polar orthorhombic zirconia; r2SCAN; crystal density: 5.99 g/cm³; energy above the convex hull of competing phases: 17 meV/atom; E_coh: 7.52 eV atom⁻¹; vs measured: ZrO2 (P21/c): cohesive energy 7.59 eV per atom (atomization enthalpy at 298 K, from measured heats, thermochemical cycle); ZrO2 (phase not stated): density 6000 kg/m³ (engineering ceramic)
ZnMn3 (Pmmn, #59); r2SCAN; crystal density: 6.61 g/cm³; energy above the convex hull of competing phases: -1 meV/atom; E_coh: 2.86 eV atom⁻¹; N(E_F): 0.41 per eV per atom
ZrAs2Se5 (Pnma, #62); r²SCAN+rVV10; crystal density: 5.49 g/cm³; energy above the convex hull of competing phases: 14 meV/atom; E_coh: 3.87 eV atom⁻¹
Ag2TiNbS4 (P63/mmc); r²SCAN+rVV10; crystal density: 5.57 g/cm³; energy above the convex hull of competing phases: 64 meV/atom; E_coh: 4.77 eV atom⁻¹; N(E_F): 0.25 per eV per atom
MoSe4 (P4/mmm, #123); r²SCAN+rVV10; crystal density: 6.32 g/cm³; energy above the convex hull of competing phases: 312 meV/atom; E_coh: 3.50 eV atom⁻¹; N(E_F): 0.43 per eV per atom
Fe5Mn5Si6 (Amm2, #38); r2SCAN; crystal density: 6.24 g/cm³; energy above the convex hull of competing phases: 10 meV/atom; E_coh: 4.56 eV atom⁻¹; N(E_F): 0.55 per eV per atom
copper diphosphide (CuP2) (P21/c, #14); r²SCAN+rVV10; crystal density: 4.39 g/cm³; energy above the convex hull of competing phases: -27 meV/atom; E_coh: 3.91 eV atom⁻¹; vs measured: density 4.2 g/cm³
RuLaF7 (P21/c, #14); r²SCAN+rVV10; crystal density: 5.20 g/cm³; energy above the convex hull of competing phases: 16 meV/atom; E_coh: 4.99 eV atom⁻¹
Ba2OsC2 (Immm); r2SCAN; crystal density: 7.64 g/cm³; energy above the convex hull of competing phases: 260 meV/atom; E_coh: 5.32 eV atom⁻¹; N(E_F): 0.25 per eV per atom
SnCoSi2 (P-3m1, #164); r2SCAN; crystal density: 5.99 g/cm³; energy above the convex hull of competing phases: 80 meV/atom; E_coh: 4.55 eV atom⁻¹; N(E_F): 0.39 per eV per atom
CrNaTe2 (P63mc, #186); r2SCAN; crystal density: 5.20 g/cm³; energy above the convex hull of competing phases: 6 meV/atom; E_coh: 3.04 eV atom⁻¹
ScMnCdHoO6 (P21/c, #14); r²SCAN+U; crystal density: 6.99 g/cm³; energy above the convex hull of competing phases: 16 meV/atom